First-principles data

amorphous SiO2 with 4.1 OH per nm², etch step (*O)3Si(OH) + H3PO4(g) → (*O)2Si(OH)(OPO(OH)2) + *OH (H3PO4 breaking the Si-O back bond), at the Si that starts bonded to O at 1.59, O at 1.62, O at 1.64 and O at 1.65 Å, whose 1.65 Å bond breaks, 1.45 nm² cell / transition-state theory on rev-vdW-DF2//r2SCAN+rVV10 (remark: r2SCAN+rVV10 missed its lab check on barriers; a higher saddle may lie on the way; one patch of a glass that a learned potential made; one site of one small amorphous model; the surface is metastable, as it has a lower form) / log₁₀[r(1 Torr, 250 °C)/s⁻¹] for reaction from the gas phase (r per free site) 2.1 / log₁₀[r(1 Torr, 600 °C)/s⁻¹] for reaction from the gas phase (r per free site) 1.1 / log10 of the rate constant in s⁻¹ for reaction from the adsorbed state at 25 °C -5.5 / log10 of the rate constant in s⁻¹ for reaction from the adsorbed state at 250 °C 2.3 / log10 of the rate constant in s⁻¹ for reaction from the adsorbed state at 600 °C 6.4
gas-phase reaction Pd(iPrCp)2 → Pd(iPrCp) + iPrCp / a collision-limit estimate on PBE0-D3(BJ) (remark: not checked against measurements; a ground state's spin is unsure) / log10 of an upper bound on the high-pressure rate constant in s⁻¹ at 200 °C -6.3 / log10 of an upper bound on the high-pressure rate constant in s⁻¹ at 300 °C -1.5 / log10 of an upper bound on the high-pressure rate constant in s⁻¹ at 400 °C 1.9
4H-SiC, platinum incorporated on the carbon sublattice (Pt_{C}), 2a site, CN = 4 (Si), d_avg = 1.89 Å / r2SCAN meta-GGA / nearest-neighbor Pt-Si distance (charge state 0) 2.24 Å / Δr(Pt) from the lattice site, q = 0 0.45 Å
2nd intermediate of Ge-O scission in GeO2 wet etching (etchant HCl, water solvent, cluster model Ge(OH)F2-OGe(OH)3), 3 further explicit waters, etchant at 1 mol/L, its parts already together, associative path; at this point: adduct / ωB97M-V/SMD//B3LYP-D4 / Ge–O(leaving group) Wiberg bond index 0.64 / IAO charge on the central Ge atom 1.65 e / intrinsic atomic orbital (IAO) charge of the departing oxygen -0.95 e / WBI(Ge–Cl, new bond) 0.71